Q: What does GGA-PBEsol give for a slab model of the (001) surface of LaCuIn2 intermetallic (≈11-Å-thick layer, indices in the ordered crystal's lattice basis)?
A: The work function is 4.01 eV.

Q: What does r2SCAN+SOC give for the (10-10) surface of tantalum ruthenium nitride Ta2RuN3 in P-62m (13.3 Å thick film)?
A: The work function is 4.76 eV.

Q: What does GGA-PBEsol give for a (100) film of Y4ScSb5 (about 14 Å thick ({310} on the underlying cubic axes), with Dy for the outermost Y)?
A: The work function is 4.17 eV.

Measurements on Cu3Ge (ε1 (orthorhombic), Pmmn) find a work function of 4.47 eV (film, epitaxial on c-plane sapphire, twinned, average over surface, KPFM).
Task: estimate the r2SCAN+SOC result for the (100) surface of copper germanide Cu3Ge in I4/mmm (7.3 Å thick film).
Answer: work function 4.56 eV

Task: estimate the N12 result for the (110) surface of IrRhNi2Al4 intermetallic in P4/mmm (10.4 Å thick film).
Answer: work function 4.58 eV

Task: estimate the r²SCAN result for a slab model of the (110) surface of TiVCoAl intermetallic (roughly 8 angstroms thick).
Answer: work function 4.38 eV

Task: estimate the r²SCAN result for the (001) surface of tungsten phosphide W2P3 in C2/m (7.6 Å thick film).
Answer: work function 4.74 eV

Task: estimate the OFR2 result for the (110) surface of TiVMoCo intermetallic in P4mm (10.6 Å thick film).
Answer: work function 4.36 eV

Q: What does GGA-PBEsol give for the (100) surface of TaMo10 intermetallic in C2/m (11.2 Å thick film)?
A: The work function is 3.82 eV.

Q: What does v2-sregTM give for a slab model of the (10-11) surface of IrPd2Sn4 intermetallic (roughly 11 angstroms thick, using the ordered phase's crystallographic axes, outermost tin atoms replaced by germanium)?
A: The work function is 4.60 eV.

Task: estimate the r2SCAN+rVV10 result for the (110) surface of HfTa2Mn3 intermetallic in P4/mmm (4.3 Å thick film).
Answer: work function 4.54 eV

Q: What does r2SCAN+D3(BJ) give for the (100) surface of Ti5Zn2Al intermetallic in I4/mmm (5.9 Å thick film)?
A: The work function is 3.84 eV.

Task: estimate the HISS+SOC result for the (100) surface of La4RuIr intermetallic in Cmmm (14.1 Å thick film).
Answer: work function 2.63 eV

Q: What does GGA-PBEsol give for a slab model of the (110) surface of barium palladium germanide Ba3Pd2Ge4 (roughly 8 angstroms thick, using the ordered phase's crystallographic axes, outermost palladium atoms replaced by nickel)?
A: The work function is 3.11 eV.

Q: What does HSE06+D3(BJ) give for a sheet of Hf2TaS4Se2 in C2/m (4 layers)?
A: The work function is 5.17 eV.

Q: What does GGA-PBEsol give for the (001) surface of AuCu3In in Imma (12.7 Å film)?
A: The work function is 4.35 eV.